First-principles data

Formula  Symmetry  Theory  Result
Ag2Cl6Pt  Fm-3m, No. 225  DFT-HSE06  calculated E_gap 2.69 eV
As2KLaLi2  P-3m1, No. 164  r²SCAN with spin-orbit coupling  r2SCAN VBM valley splitting 0.000 meV
LuO(OH)  P21/c  DFT-HSE06  calculated E_g^dir 5.96 eV; crystal density 8.36 g/cc
Fe5P2Zr  R-3m, No. 166  DFT-r2SCAN  net magnetization 1.47 Bohr magnetons per atom